Simulation summary

compound	space group	system	theory	remark	result
amorphous oxide with a metal composition of In:Ga:Zn = 3:1:2	-	Zn atom (bonded to 4 O at 1.88 to 2.05 Å), melt-quench model no. 2, without defects	r²SCAN with semicore states	such values missed their lab check; a learned potential made the glass	electric quadrupole interaction constant C_Q(⁶⁷Zn) -22.4 MHz
gaseous Rh(O)H	-	name: hydridooxorhodium	ωB97X-D3(BJ)	-	zero-point energy 0.219 eV
the gas-phase dissociative electron attachment e⁻ + IrF3Cl → IrF3⁻ + Cl	-	-	ωB97M-V//ωB97X-D3(BJ)	not checked against measurements; a ground state's spin is unsure	thermochemical threshold at 0 K -0.17 eV
substitutional P on Ru sites at the Σ3 (111)[1-10] STGB in CsCl-structured RuAl	-	6.49 solutes per nm² of boundary	LAK + Landauer transport	the same calculation in r2SCAN missed its lab check on pure metals' clean boundaries; the functionals differ widely on the added resistance; may not be converged	change in specific resistance relative to the clean grain boundary 0.24 fΩ m²; ASR (area-specific resistance) 1.77 fΩ m²; average electron reflection coefficient 71.0 %; specific Landauer conductance (per unit area) 0.4015 ×10¹⁵ S/m²
4H-SiC	P63mc	tungsten at the silicon position, 4H polytype, charge -1, spin 3/2, on the hexagonal site of Si, about C3v symmetry, nucleus: Si with 4 C at 1.85 to 1.90 Å, 3.11 Å from the atom with the most spin, mean of 6 alike	r²SCAN on HSE06 geometries	-	site spin magnetisation (Voronoi-cell integration) 0.037 electrons
amorphous SiOCN with 11% H (modelled as Si40O40N18C10H14)	-	reaction Si-C + H2O → Si-OH + H-C of one molecule with one Si-C bond, at the bond with the lowest transition state found	rev-vdW-DF2 on r²SCAN+rVV10 geometries	barely checked against measurements; the glass is a bond-switching model; probably about 0.2 eV too low, to judge by coupled cluster on molecules	reaction barrier measured from the molecule's most stable state beside the bond 1.28 eV
Ru solutes at the coherent Σ3 (112) twin, tilt axis [1-10], in bcc Mo	-	1.37 solutes per nm² of boundary	RPBE	the same calculation in r2SCAN missed its lab check	min. E_seg, E(most stable segregation site) − E(most stable site in bulk Mo) -0.41 eV
monoclinic HfO2(001) between TiN(111) electrodes	-	O atom (bonded to 2 Hf at 1.99 to 2.00 Å and 1 Ti at 2.04 Å; 2.1 Å into the monoclinic HfO2(001) from the electrode's outer plane) in a stack	LAK ΔSCF on r²SCAN geometries	atoms' shifts narrowly missed their lab check; one small model of the interface; the oxide's binding energies are probably too high	oxygen 1s photoelectron binding energy Eb below the Fermi level, calibrated to one experimental reference line 530.92 eV
natively oxidised tungsten (modelled by amorphous WO3 with 4.1 OH per square nanometre) against amorphous SiO2 with 4.1 OH per square nanometre	-	initial uptake of bis(cyclopentadienyl)dimethylhafnium with no inhibitor, precursor supplied at 10 Pa	transition-state theory on rev-vdW-DF2//r²SCAN+rVV10 (no better than guessing on published processes)	this method missed its lab check on sticking probabilities; first steps on ideal surfaces, not a film's selectivity; one patch of a glass that a learned potential made; the slab has a lower form; this approach missed its lab check on selectivity	log10(rate on oxidised W / rate on SiO2) at 150 °C 0.0; log10(rate on oxidised W / rate on SiO2) at 250 °C -0.1; log10(rate on oxidised W / rate on SiO2) at 350 °C -0.2
monoclinic (P21/c) HfO2 where La and Gd occupy 3.12% and 3.12% of the cation sites and compensating vacancies occupy 1.56% of the O sites	-	fully relaxed Hf30LaGdO63 supercell, one special quasi-random structure	r2SCAN	not checked against measurements	total energy difference with respect to the polar Pca2_1 polymorph -40.2 meV per formula unit
Rh	Fm-3m	free-standing 0.44 nm diameter [110] nanowire, 3 atoms per repeat	PBEsol on rescaled r²SCAN geometries	the relaxation wasn't fully converged	maximum atomic magnetic moment 0.67 μ_B; algebraically smallest magnetic moment on any atom (largest moment defined as positive) 0.47 μ_B; Σμ_i over all atoms in the 3-atom cell 1.61 μ_B
SrCu2Si2	I4/mmm	r2SCAN structure	r²SCAN+SOC + Boltzmann transport with a constant mean free path	not checked against measurements	transverse ordinary magnetoresistance Δρ/ρ0 (three-axis mean, B × mean free path = 100 T·nm) 0.46 %; transverse ordinary magnetoresistance Δρ/ρ0 (three-axis mean, B × mean free path = 1000 T·nm) 19 %; longitudinal orbital MR (three-axis average, field × mean free path = 100 T nm) 0.17 %; longitudinal orbital MR (three-axis average, field × mean free path = 1000 T nm) 8.2 %
amorphous oxide with a metal composition of In:Ga:Zn = 1:2:1	-	O atom (bonded to 1 In and 2 Ga at 1.83 to 2.18 Å), melt-quench model no. 3, without defects	r²SCAN with semicore states	such values missed their lab check; a learned potential made the glass	¹⁷O C_Q 5.27 MHz
amorphous SiO2 film surface with an areal OH density of 4.1/nm²	-	reaction O-[C4H12NSi]* + AlMe2(OiPr) → O-AlMe(OiPr)* + [C4H12NSi]Me (AlMe2(OiPr) = isopropoxodimethylaluminium) at a full inhibitor layer of bis(dimethylamino)dimethylsilane (bound by SiMe2(NMe2)2 + H* → SiC4H12N* + C2H7N; 2.1 per nm²), less one molecule per cell,, 1.45 nm² supercell	r²SCAN+rVV10	one patch of a glass that a learned potential made; the reference layer relaxed to a lower form; the slab has a lower form	Bader charge on the reacting O atom in the transition state -1.71 e; Bader charge on the reacting Si atom in the transition state 3.03 e; Bader charge on the reacting Al atom in the transition state 2.52 e; Bader charge on the reacting C atom in the transition state -0.72 e
CH3CH2SH(ads) on the clean (100) face of TiN	-	molecular adsorption, coverage 0.86 nm⁻²	rev-vdW-DF2	the same calculation in r2SCAN+rVV10 missed its lab check	binding energy to the surface (negative if bound) -0.76 eV
the gas-phase reaction SbH2(OEt) → SbH2(OH) + C2H4	-	-	ωB97M(2)//PBE0-D3(BJ)	not checked against measurements	ΔH_298K for the reaction 65.4 kJ/mol